Simulation summary

According to r²SCAN, N_i at the (101) twin boundary in NiSi (MnP structure) (0.99 solute atoms/nm²) (remark: a lower structure may exist) has a minimum N-Si internuclear distance of 1.77 angstrom, a minimum N-Ni internuclear distance of 1.94 angstrom, a Bader partial charge on the N solute of -2.31 e and a normal expansion relative to the clean grain boundary of 0.03 angstrom. At the r²SCAN level, a N$_{\mathrm{i}}$ center in iridium monosilicide [Pnma] (ground-state configuration, N adjacent to 1 Si and 3 Ir) shows a shortest nitrogen-silicon distance of 1.71 angstrom, a shortest nitrogen-iridium distance of 2.05 angstrom and a N offset from the nearest ideal Si position of 1.25 angstrom.